First-principles data

TlSe-type thallium indium ditelluride, (101)-oriented surface, 10.7 Å film by DFT (LDA) => E_surf 0.5 J/m2
YPtCd (I4mm) by DFT-PBEsol (remark: without LO-TO splitting) => maximum zone-center phonon frequency (no LO-TO splitting) 206 1/cm
Ba2ZrMnO6 (P4/mmm) by DFT-r2SCAN (remark: not the ground state) => maximum spin magnetic moment on a single atom 2.584 Bohr magnetons
cadmium thioaluminate (I-4), Ga at the Al position (site 1 of 2), 1 in 10 by DFT (LDA) => calculated maximum gap around the Fermi energy 2.834 eV, calculated electronic gap between occupied and empty levels 2.834 eV; vs lab value: undoped CdAl2S4 (tetragonal, I-4): band gap = 4.2 eV (approximate)
rock-salt ThN (Fm-3m), Br substituting for N, 1 in 16 by r2SCAN+SOC => electronic density of states near the Fermi level (within about 0.4 eV) 0.420 states/eV per atom
Al12Sb3PAs8 (Cm) by HSE03 (remark: doubtful: it includes the strain energy of another functional's geometry) => E_mix (ref. Al3PAs2 and Al3SbAs2, both Imm2) 6.466 meV/atom
LiNbO3-type ZnSnO3 (R3c), Au substituting for Zn, 1 in 8 by DFT-PBEsol => net spin magnetisation per cell 1.074 Bohr magnetons, maximum spin magnetic moment on a single atom 0.505 Bohr magnetons
ordered In0.5Ga0.5AlO3 (R3), Cd at the In position, 1 in 4 by WC => net spin magnetisation per cell 1 Bohr magnetons, maximum spin magnetic moment on a single atom 0.077 Bohr magnetons
Fe2PtPd (I4/mmm), (100) surface, 3.8 Å film by r2SCAN+rVV10 => work function φ 4.7 eV
cotunnite-type lead fluoride, (001)-oriented surface, 15.3 Å film by DFT (LDA) (remark: doubtful: it includes the strain energy of another functional's geometry) => E_surf 0.5 J/m2
D03 Fe3Co (Fm-3m) by r2SCAN+rVV10 => electronic density of states near the Fermi level (within about 0.2 eV) 0.396 states/eV per atom, average Fermi velocity 5.486 10⁵ m/s, spin polarisation in the vicinity of the Fermi level -36.23 %, maximum spin magnetic moment on a single atom 2.805 Bohr magnetons
In3AlN3Sb (Pmm2), neutral Al-on-Sb antisite, 32-atom cell by PBE+D4 => electronic density of states near the Fermi level (within about 0.4 eV) 0.127 states/eV per atom
ordered Ta0.8Nb0.2N (P-6m2), C at the N position (site 2 of 3), 5% C by DFT-r2SCAN => unit-cell parameter a 2.945 angstrom, c 14.40 angstrom, average distance from the dopant site to its 6 nearest neighbors 2.222 angstrom, ΔV/V (per-atom volumes) 0.275 %
alumina (R3m), (11-20)-oriented surface, 9.1 Å film by DFT (LDA) (remark: doubtful: it includes the strain energy of another functional's geometry) => E_surf 1.9 J/m2; vs lab value: Al2O3 (phase not stated): mean surface energy = 0.905 J/m² (face)
indium phosphide, (110) slab, about 10 Å thick, with Al for the outermost In by DFT-PBE => calculated band gap E_g 0.0 eV
ordered CuIn0.5Ga0.5Te2 (I-4), neutral In monovacancy, 32-atom cell, from the pure elements by DFT (LDA) (remark: doubtful: it includes the strain energy of another functional's geometry) => E_f 1.9 eV
TiMoS4 (P-6m2), neutral Mo on the Ti site, 24-atom cell by DFT (LDA) => electronic density of states near the Fermi level (within about 0.4 eV) 0.344 states/eV per atom
Ag3Cl2F (I4/mmm) by DFT-PBE => Debye temperature Θ_D from the average sound velocity 136.0 K
orthorhombic PtSi (Pnma), (001) surface, 5.9 Å film by PET-OMat-S (machine-learned potential) => E_surf 1.2 J/m2
tetragonal hafnium oxide, (101)-oriented surface, 11.7 Å film by rSCAN => ionization potential (IP) 7.2 eV
Ca12N4As3P (Pm) by DFT-PBEsol => directionally averaged hole effective mass (harmonic mean) 0.293 mₑ, E_mix (ref. Ca3NAs and Ca3NP, both Pnma) 1.732 meV/atom
C15 TiCo2, Zr at the Ti position, 12.5% Zr by DFT-r2SCAN => unit-cell parameter a 6.613 angstrom, average distance from the dopant site to its 16 nearest neighbors 2.816 angstrom, ΔV/V (per-atom volumes) 1.598 %
Li2CuGe (F-43m), (110) surface, 8.5 Å film by rSCAN => work function φ 4.1 eV
TiSnSe4 (Imma), (110)-oriented surface, 10.4 Å film by DFT-PBEsol => calculated lowest direct band-gap energy E_dir 0.455 eV